compound	case	method	remark	initial-state energy relative to the isolated neutral passivated site and gas-phase H2 [eV]	transition-state energy relative to the isolated neutral passivated site and gas-phase H2 [eV]	energy of the reaction end point, taking the isolated charge-neutral passivated site plus H2(g) as zero [eV]
Si dangling bond backed by two O and one Si near the SiO2/Si(111) interface	1.4 Å into the amorphous SiO2 from interface 1, total charge 0, reaction: Si-H + H′2 → Si-H′ + HH′	r2SCAN	one path at one site in one model; the same calculation in HSE06 missed its lab check	0.14	2.17	0.14